crystal & space group & theory & result \\
\hline
FeCo2Mg4 & I4/mmm, No. 139 & DFT (PBEsol) & bulk modulus 63 GPa \\
BeZnPb2N4 & I-4 & PBEsol on HSE06 bands with spin–orbit coupling & isotropically averaged electron mobility μe at 300 K 4421 cm2/V·s; 300 K electron mobility parallel to the basal plane 5154 cm2/V·s; electron mobility μe in the c direction at 300 K 2953 cm2/V·s; hole mobility at 300 K averaged over x, y and z 84.32 cm2/V·s; basal-plane hole mobility at 300 K 86.69 cm2/V·s; mobility of holes in the c direction at 300 K 79.58 cm2/V·s \\
RbMgAsBrCl5 & P1, No. 1 & HSE06 hybrid DFT & max. Γ phonon freq. (computed cell) 309.4 cm-1; ΔE_mix vs. P312 RbMgAsCl6 and P312 RbMgAsBr6 -0.353 meV/atom \\
CaCo2Si2 & I4/mmm, No. 139 & BEEF-vdW & cell volume per atom 15.1 Å3/atom \\